Simulation summary

According to ωB97M-V//ωB97X-D3(BJ), the gas-phase dissociative electron attachment e⁻ + ZnMe(iBu) → ZnMe + iBu⁻ (remark: not checked against measurements) has a thermochemical threshold at 0 K of 2.94 eV.
According to rev-vdW-DF2//r2SCAN+rVV10, the etch step (*O)3Si(NH2) + HF(g) + H2O(g) → (*O)2SiF(NH2) + *OH + H2O(g) (HF breaking the Si-O back bond, with H2O as the proton's relay) on α-cristobalite SiO2 cut along the (101) plane and hydroxylated to 4.9 Q³ Si–OH groups per nm² (simulation cell of 1.63 nm²) (remark: not checked against measurements) has a co-adsorption energy of the two reactant molecules (negative if bound) of -1.25 eV, an E_rxn (non-interacting products minus non-interacting reactants) of 0.33 eV, a reaction energy from separated reactants to separated products at the most favorable site found of -0.37 eV and a reaction energy before product desorption (relative to isolated reactants) of -0.15 eV.
At the HSE06 hybrid DFT level, B_{P} in zinc-blende gallium monophosphide shows a minimum B–Ga interatomic distance in charge state 0 of 2.07 Å, a magnitude of the B displacement from its lattice site for defect charge 0 of 0.09 Å, a minimum B–Ga interatomic distance in charge state -1 of 2.08 Å, a magnitude of the B displacement from its lattice site for defect charge -1 of 0.05 Å, a minimum B–Ga interatomic distance in charge state -2 of 2.07 Å and a magnitude of the B displacement from its lattice site for defect charge -2 of 0.03 Å.
At the rev-vdW-DF2 level, the reaction Ir(EtCp)* + O* → Ir* + cyclo[C(CH2CH3)(O)CHCHCHCH]* on Ir(211) (remark: this method puts whole depositions too far uphill) shows a surface reaction energy ΔE, each adsorbate in its own cell of 0.98 eV.
At the HSE06 on r2SCAN geometries level, an O atom (bonded to 2 In and 1 Ga; 2.52 Å from the defect) at interstitial H (charge -1; as H on metal; nearest metals In at 1.7 Å, In at 2.1 Å, Zn at 2.9 Å, Ga at 3.0 Å and In at 3.1 Å) in amorphous oxide with a metal composition of In:Ga:Zn = 4:2:3 (remark: such values missed their lab check; a learned potential made the glass; usually not the lowest form at this charge) shows a ¹⁷O quadrupole coupling C_Q (eQV_zz/h) of 4.52 MHz.
According to transition-state theory on ωB97M-V//r2SCAN+rVV10, the reaction O-H* + Ru(EtCp)2 → O-Ru(EtCp)* + EtCpH (Ru(EtCp)2 = bis(ethylcyclopentadienyl)ruthenium) at a full inhibitor layer of acetylacetone (enol) (bound by Hacac + OH* → C5H7O2* + H2O; 3.0 per nm²), less one molecule per cell, on hydroxylated m-ZrO2(-111) with 4.5 bridging OH/nm² (A = 1.33 nm², P = 10 Pa) (remark: not checked against measurements; no saddle was found; the products lie above the transition state; the reference layer relaxed to a lower form; with estimated vibrations) has a log10 of net reaction events per site per second at 150 °C, disregarding competing reactions of -17.2, a log10 of net reaction events per site per second at 250 °C, disregarding competing reactions of -14.2 and a log10 of net reaction events per site per second at 350 °C, disregarding competing reactions of -12.2.
According to ωB97X-D3(BJ), gaseous YMe2(OH)⁺ (doublet, cation of: hydroxodimethylyttrium) has a highest Hirshfeld spin population on one methyl ligand of 0.85 and a Hirshfeld ρs(OH ligand) of 0.00.
At the rev-vdW-DF2 level, a single H adatom on bare β-Mo2N(001) shows a nearest-neighbor Mo distance at the lowest-energy site of 2.11 Å, a height above the topmost atom of the clean surface at the most stable adsorption site of 0.01 Å, a Bader charge at the lowest-energy site of -0.43 e and a magnitude of the adatom's Hirshfeld magnetic moment (spin only) at the lowest-energy site of 0.00 μ_B.
At the r2SCAN+rVV10 level, a gain peak (mostly the antisymmetric deformation of CH3 bonded to N) in the infrared difference spectrum (after less before, reacting groups only, field normal to the surface, 20 cm-1 line width) of the step Ge-H* + Hf(NEtMe)4 → Ge-Hf(NEtMe)3* + HNEtMe on Ge(100)-(2×1), with one H on each dimer atom (1.3 nm² cell) (remark: the product may have lower forms) shows a harmonic normal-mode frequency of 1500 1/cm.
According to ωB97M-V/SMD//B3LYP-D4, the second transition state in the aqueous cleavage of the Si-N bond of Si(OH)3-N(SiH3)2 (a cluster model of silicon nitride) by HF with H3PO4 (3 further explicit waters, etchant at 1 mol/L, its parts already together, associative path; at this point: 2 H transfers) has a bond order (Wiberg) of the Si–N linkage to the departing fragment of 0.71, a central Si atomic charge (IAO) of 1.87 e and an IAO partial charge of the leaving nitrogen atom of -1.33 e.
According to r2SCAN+rVV10, tetragonal P42/nmc HfO2 with In and Nb substituting 6.25% and 6.25% of the cations, respectively (fully relaxed Hf28In2Nb2O64 supercell, one special quasi-random structure) (remark: not checked against measurements; the tetragonal cell is distorted, and is tetragonal only on average) has an average high-frequency dielectric constant ε∞ of 4.80.
According to transition-state theory on r2SCAN+rVV10, MoCl5 adsorbed on a full inhibitor layer of butanoic acid (bound by nPrCOOH → C4H7O* + O* + ½ H2; 4.0 per nm²), less one molecule per cell, on clean tungsten (110) surface (A = 1.48 nm², P = 10 Pa) (remark: not checked against measurements; with estimated vibrations) has a log10(θ) at adsorption-desorption equilibrium for the intact molecule, 400 °C, reactions ignored of 0.0.
At the transition-state theory on r2SCAN-D4//PBE0-D3(BJ) level, the gas-phase reaction SnH3(OEt) → SnH4 + MeCHO (remark: not checked against measurements) shows a decadic logarithm of k∞ in s⁻¹ at a temperature of 200 °C of -8.8, a decadic logarithm of k∞ in s⁻¹ at a temperature of 300 °C of -4.9 and a decadic logarithm of k∞ in s⁻¹ at a temperature of 400 °C of -2.2.
At the RPBE//rev-vdW-DF2 level, the elementary step cyclo[CH(SiH3)CHCHCHCH]* → cyclo[CH(SiH2)CHCHCHCH]* + H* on the Ni/Si-terminated NiSi(111) surface (remark: no saddle, as the path falls straight to the products) shows a proposed-path barrier height above the adsorbed initial state of 0.57 eV and an apparent activation energy along the proposed path, relative to the reactant in the gas phase of 0.04 eV.
According to HSE06+rVV10 on r2SCAN+rVV10 geometries, one Sc atom on suspended single-layer 1H-WS2 with two adjacent S2 double vacancies, each an empty column (adsorption configuration, supercell of 77 atoms excluding the adatom) has a top filled electronic level, measured from the vacuum level on the side where the atom sits of -5.07 eV and a LUMO level, with the atom-side vacuum level as zero of -4.29 eV.
At the RPBE//rev-vdW-DF2 level, *SiCl3N(CH3)2 → *SiCl2N(CH3)2 + *Cl on C54-TiSi2(111) (Si-terminated) shows an energy of the activated complex relative to the reactant in the gas phase of 1.36 eV.
According to r2SCAN meta-GGA, zinc blende Al0.75Sc0.25N with Ga on 50% of the cation sites (stress-free, one quasi-random Ga24Sc12Al12N48 cell) (remark: the same calculation in HSE06 missed its lab check) has a calculated bandgap (counting any defect levels) of 3.3 eV.
At the scalar-relativistic PBE0 level, the Kr–Au pair (neutral atoms, isolated) (lowest-lying state found, measured from the free-atom dissociation limit) (remark: not checked against measurements) shows an interaction energy at a separation of 0.8 Å of 627.2 eV, an interaction energy at a separation of 0.9 Å of 385.7 eV, an interaction energy at a separation of 1 Å of 239.9 eV, an interaction energy at a separation of 1.1 Å of 151.6 eV, an interaction energy at a separation of 1.2 Å of 97.39 eV and an interaction energy at a separation of 1.3 Å of 63.32 eV.
At the PBE0-D3(BJ)//ωB97X-D3(BJ) level, the pre-reaction complex of the gas-phase ligand exchange MoO2F2 + Al(C2H5)3 → MoO2(C2H5)F + Al(C2H5)2F (singlet spin state) (remark: not checked against measurements) shows an enthalpy change from the free reactants at 298 K of -57.9 kJ mol⁻¹.
At the r2SCAN+rVV10 level, a C atom (bonded to 2 H and 2 C; one of 2 alike) of intact adsorbed BuNH2 on Ru(0001), with a quarter layer of O in hcp hollows (2×2) (coverage 0.99 per nm²) shows a minimum C–H bond length of 1.09 Å, a largest bonded C–H distance of 1.10 Å, an interatomic distance between bonded C atoms of 1.52 Å and a vertical distance above the highest heavy atom of the adsorbate-free surface of 2.9 Å.
According to ωB97M-V//PBE0-D3(BJ), the gas-phase reaction HfCl4(PMe3) → HfCl4 + PMe3 (remark: not checked against measurements) has a bond-breaking enthalpy at 298 K of 98.9 kJ mol⁻¹, a Gibbs free energy of reaction at 298 K and 1 bar of 52 kJ mol⁻¹, a Gibbs free energy of reaction at 500 K and 1 bar of 18 kJ mol⁻¹ and a Gibbs free energy of reaction at 700 K and 1 bar of -16 kJ mol⁻¹.
At the r2SCAN meta-GGA level, Sc_{Ga} in beta-gallium sesquioxide (defect charge 0, Ga site with CN = 6, host d(Ga–O) = 1.94–2.07 Å) (remark: such values missed their lab check, which had only other elements) shows an initial-state chemical shift of the Ga 2p binding energy with respect to the defect-free host, averaged over 2 atoms located 3.1 Å from the center of the defect of -0.01 eV, an initial-state chemical shift of the Ga 2p binding energy with respect to the defect-free host, averaged over 2 atoms located 3.2 Å from the center of the defect of -0.02 eV, an initial-state chemical shift of the Ga 2p binding energy with respect to the defect-free host, averaged over 3 atoms located 3.3 Å from the center of the defect of 0.00 eV, an initial-state Ga 2p core-level binding energy shift relative to the pristine crystal for an atom 3.4 Å from the defect center of -0.02 eV and an initial-state Ga 2p core-level binding energy shift relative to the pristine crystal for an atom 4.6 Å from the defect center of 0.04 eV.
At the r2SCAN meta-GGA level, wz-Al0.67Sc0.33N with a cation-site La concentration of 8.33% ((0001) film, in-plane biaxial strain +3%, a single quasi-random Al28Sc16La4N48 configuration) (remark: not checked against measurements) shows a static dielectric tensor component ε11 = ε22 at constant strain (3 ∥ c) of 11.77 and a static k value along c at fixed strain of 18.04.
According to rev-vdW-DF2//r2SCAN+rVV10, the reaction Ge2H6(g) → Ge2H5* + H* (dissociative adsorption) at two neighbouring rebonded atoms at a step's foot (bare Si and bare Si) on otherwise H-passivated Si(001)-2×1 surface with rebonded SB steps (A = 4.73 nm² per surface cell) (remark: not checked against measurements) has an adsorption energy prior to reaction, negative for binding of -0.64 eV and a reaction energy relative to the separated reactants of -2.76 eV.
According to PBE0-D3(BJ)/SMD//B3LYP-D4 with no outer waters and a literature proton hydration energy, the aqueous-phase conversion of [Zn(H3SiO4)(H2O)5]⁺ to [Zn(H3SiO4)(OH)(H2O)4] with release of H⁺ (ligand, in any protonation state: silicate) (remark: the same calculation in ωB97M-V/SMD missed its lab check; the method's mean absolute error on like measurements is 4.1 log units) has an acid ionization constant (pK_a) at 25 °C of 10.8.
According to r2SCAN-D4//ωB97X-D3(BJ), the gas-phase dissociative electron attachment e⁻ + SiF(OMe)3 → Si(OMe)3⁻ + F (remark: not checked against measurements) has a thermochemical threshold at 0 K of 5.65 eV.
According to CCSD(T)//ωB97X-D3(BJ), gaseous ZnH(SH) (name: hydrido(sulfanyl)zinc) (remark: not checked against measurements) has a vertical ionization energy of 9.75 eV, an IP_ad of 9.61 eV, an adiabatic electron affinity (AEA) of 0.10 eV and a vertical photodetachment energy of the anion of 1.02 eV.
At the r2SCAN+rVV10 level, one Cr atom on free-standing monolayer 1H-WSe2 with two neighbouring Se vacancies in the upper face (where it lands from below) shows a Cr Bader charge of 0.83 e, a Hirshfeld spin population of Cr, N↑ − N↓ of 4.39 μ_B, a net magnetic moment (spin) of 4 μ_B, a distance of closest approach between Cr and Se atoms of 2.48 Å and a distance of closest approach between Cr and W atoms of 3.11 Å.
According to PBEsol ΔSCF on r2SCAN+rVV10 geometries, a C atom (in a molecule with no bond to the surface; bonded to H and 2 C; one of 2 alike) of intact adsorbed thiophene on amorphous Al2O3 surface with OH at an areal density of 7.2 nm⁻² (adsorption density 0.90 nm⁻²) (remark: not checked against measurements; one small patch, and a learned potential made the glass; the surface is metastable, as it has a lower form; a bond of the surface opens) has a core-level C 1s binding-energy shift (relative to C bonded to H and 2 C in gaseous thiophene) of -0.90 eV.
According to RPBE//rev-vdW-DF2, an OH adlayer on the Si-terminated IrSi(011) surface (axes b < a < c) (in-plane cell area 1.57 nm²) (remark: not checked against measurements) has an E_f per adsorbate at 0.6 nm⁻² (average, referenced to H2O(g) and H2(g)) of -0.97 eV, an E_f per adsorbate at 2.5 nm⁻² (average, referenced to H2O(g) and H2(g)) of -1.00 eV, an E_f per adsorbate at 5.1 nm⁻² (average, referenced to H2O(g) and H2(g)) of -1.03 eV and an E_f per adsorbate at 5.7 nm⁻² (average, referenced to H2O(g) and H2(g)) of -0.86 eV.
According to PBEsol (partly with r2SCAN force constants) + T-matrix and Boltzmann transport, F_{i} in 3C-carborundum (1×10²⁰ cm⁻³ of defects in the +1 charge state, neglecting phonon-carrier scattering) (remark: the same calculation in r2SCAN missed its lab check on dopants that give free carriers; the defect's scattering is probably a little low; may not be converged in the phonon mesh; from a small supercell, whose images affect the defect strongly; rough, as an atom is too loosely held to be harmonic) has a 200 K lattice thermal conductivity of 419 W/(m·K), a 400 K lattice thermal conductivity of 211 W/(m·K) and a 600 K lattice thermal conductivity of 143 W/(m·K).
According to r2SCAN meta-GGA, the H_{i}-Li_{Ga} associate in α-gallium mononitride (charge -1, C3v symmetry, local vibrational mode: the highest of 6, mainly a stretch of N-H) has a mode kinetic energy fraction on the defect H of 0.94, a normalized kinetic energy distribution (KED) weight in the mode for a neighboring N atom 1.01 Å away from the defect's H of 0.06 and an inclination to the c axis of the motion of the hydrogen atom in the defect of 0 degrees.